the reaction RhCl(CO)* → RhCl* + CO* on Si-terminated MnP-type RhSi(011) (axes b < a < c) precovered with 3.8 Cl per nm², 1.58 nm² cell | rev-vdW-DF2 (remark: this method missed its lab check on clean surfaces' barriers; the barrier may be too high, as the path starts above the reactants' lowest state; the saddle has no imaginary mode on a rigid slab; the clean surface was searched harder than the layer) | E_TS(covered) − E_TS(clean), both relative to the gas phase 0.22 eV
Ru(0001), with a quarter layer of O in hcp hollows (2×2), Ni atom (bonded to 4 C, and to 3 Ru of the surface) of intact adsorbed NiCp2, coverage 0.99 per nm² | r2SCAN+rVV10 (remark: partly dissociated, with a bond stretched by over 18%) | smallest bond length d(Ni–C) 2.11 Å | maximum Ni–C bond length 2.32 Å | shortest adsorbate–surface Ni–Ru distance 2.44 Å | longest Ni–Ru bond length to the surface 2.60 Å | vertical position with respect to the top non-H surface atom prior to adsorption 0.9 Å